Computed values

Crystal & Symmetry & Theory & Result & lab value \\
\hline
Cs3InI4 & #229 & r2SCAN+rVV10 & density 4.80 g/cm³; energy above competing phases 35 meV/atom; cohesive energy 2.78 eV/atom & - \\
TiSi & #141 & r2SCAN & density 4.26 g/cm³; energy above competing phases 14 meV/atom; cohesive energy 5.46 eV/atom; states at Fermi level 0.37 per eV per atom & TiSi (orthorhombic, Pnma): density = 4.34 g/cm³ (printed as specific gravity) \\
KBa4GaAs2Te3 & #14 & r2SCAN+rVV10 & density 4.64 g/cm³; energy above competing phases 59 meV/atom; cohesive energy 3.92 eV/atom & - \\
Al2Se3 & #9 & r2SCAN & density 3.83 g/cm³; energy above competing phases -43 meV/atom; cohesive energy 3.96 eV/atom & density = 3.91 g/cm³ (monoclinic); Al2Se3 (phase not stated): cohesive energy = 3.93 eV per atom (heats of formation) \\
Ba2Mg2As2S & R-3m & r2SCAN+rVV10 & density 4.22 g/cm³; energy above competing phases 1 meV/atom; cohesive energy 3.99 eV/atom & - \\
La2InGe2 & #127 & r2SCAN & density 6.73 g/cm³; energy above competing phases -41 meV/atom; cohesive energy 4.47 eV/atom; states at Fermi level 0.47 per eV per atom & - \\
InAlO3 & #194 & r2SCAN & density 5.80 g/cm³; cohesive energy 5.42 eV/atom & - \\
HfTa2Co9 & #166 & r2SCAN & density 12.18 g/cm³; energy above competing phases 75 meV/atom; cohesive energy 5.48 eV/atom; states at Fermi level 0.61 per eV per atom & - \\